First-principles data

r²SCAN+rVV10 run on Zn2SbAs [Pca21] finished: G-modulus = 40 GPa, Young's modulus E = 99 GPa
r²SCAN+D4 run on HfTe [P-3m1] finished: G-modulus = 57 GPa, Young's modulus E = 144 GPa
r2SCAN run on ZnCaF₄ [I4₁/a, tetragonal] finished: G-modulus = 18 GPa, Young's modulus E = 51 GPa
r2SCAN run on SnAs [C2/m, monoclinic] finished: G-modulus = 17 GPa, Young's modulus E = 42 GPa
r2SCAN run on CsSrAsO3 [P213] finished: G-modulus = 13 GPa, Young's modulus E = 34 GPa
r2SCAN run on BeBCN₃ [P6₃/m, hexagonal] finished: G-modulus = 75 GPa, Young's modulus E = 186 GPa
r2SCAN run on MnBaF₆ [R3̄m, rhombohedral] finished: G-modulus = 27 GPa, Young's modulus E = 71 GPa
r2SCAN run on NdPdSn [P-62m] finished: G-modulus = 45 GPa, Young's modulus E = 117 GPa
r²SCAN+rVV10 run on Sn₂CaO₄ [Imma, orthorhombic] finished: G-modulus = 21 GPa, Young's modulus E = 58 GPa
r²SCAN+rVV10 run on Cs3(P2O2F10)(PF6) [P-1] finished: G-modulus = 8 GPa, Young's modulus E = 21 GPa
r2SCAN run on Ca2Bi2O5 [P-1] finished: G-modulus = 27 GPa, Young's modulus E = 69 GPa
r²SCAN+rVV10 run on Ga₂CdGeAs₄ [I4̄, tetragonal] finished: G-modulus = 38 GPa, Young's modulus E = 96 GPa